DFT results

| Compound | Case | Theory | Remark | Result |
|---|---|---|---|---|
| Al-doped HfO2/SiO2 bilayer on the Si(001) substrate | model's 25 O atoms bonded to two Si in the amorphous SiO2 on the channel's upper face in a stack | PBEsol on HSE06 geometries | atoms' shifts narrowly missed their lab check; one small model of the interface | initial-state ⟨ΔBE⟩ of O 1s vs. the interior average of the amorphous SiO2 on top of the channel 0.07 eV; minimum initial-state O 1s core-level shift relative to the mean binding energy inside the amorphous SiO2 on the top surface of the channel -0.34 eV; highest initial-state ΔE_B(O 1s) relative to the mean E_B inside the amorphous SiO2 layer on the upper side of the channel 0.73 eV |
| all-amorphous Al2O3-on-In3GaZn2O8 stack | model's 2 O atoms bonded to two Al and one Zn in the amorphous Al2O3 in a stack | PBEsol on HSE06 geometries | atoms' shifts narrowly missed their lab check; one small model of the interface; includes this model's interface dipole | site-averaged O 1s XPS binding energy shift from the mean peak position inside the amorphous In3GaZn2O8 (initial-state approximation) -0.36 eV; min. initial-state O 1s CLS (vs. a-In3GaZn2O8 interior average) -0.63 eV; highest initial-state O 1s binding energy shift with respect to the average inside the a-In3GaZn2O8 -0.08 eV |
| amorphous InGaZnO4 | 12 O atoms (those within 4 Å of the defect) at an O vacancy (charge 0; the missing O was bonded to 2 In and 1 Zn; nearest metals Zn at 1.7 Å, In at 1.8 Å, In at 2.2 Å, Zn at 2.7 Å and Zn at 3.1 Å) | r2SCAN | not checked against measurements; a learned potential made the glass | mean O 1s binding energy shift in the initial-state approximation, relative to the same atoms without the defect 0.06 eV |
| amorphous In2O3 | 11 O atoms (those within 4 Å of the defect) at an O vacancy (charge 0; the missing O was bonded to 3 In; nearest metals In at 1.5 Å, In at 2.0 Å, In at 2.3 Å, In at 3.4 Å and In at 3.6 Å) | r2SCAN | not checked against measurements; a learned potential made the glass; it may ionize in a larger cell | mean O 1s binding energy shift in the initial-state approximation, relative to the same atoms without the defect 0.05 eV |